With ωB97M-V//ωB97X-D3(BJ), we obtain for the gas-phase electron-impact dissociative ionization Co(CO)₂(NO) + e⁻ → NO⁺ + Co(CO)₂ + 2e⁻ (remark: not checked against measurements; the double hybrid and the other functionals disagree; spin-contaminated) a 0 K thermochemical limit for the reaction of 10.86 eV.